Computed values

F-covered α-cristobalite SiO₂(101), 4.9 F per nm², etch step (*O)2SiF2 + Cl(g) → (*O)SiClF2 + *O• (Cl• breaking the Si-O back bond, from the Si side; once the site has reacted with 1 HF), 1.63 nm² cell
functional: transition-state theory on HSE06-D3(BJ)//r2SCAN+rVV10 with a ωB97M-V cluster correction
remark: r2SCAN+rVV10 missed its lab check on barriers; semilocal DFT tends to lower or remove radicals' barriers
log10 k_ads→TS (s⁻¹) at 25 °C, adsorbed state as reactant: -17.4
log10 k_ads→TS (s⁻¹) at 250 °C, adsorbed state as reactant: -4.6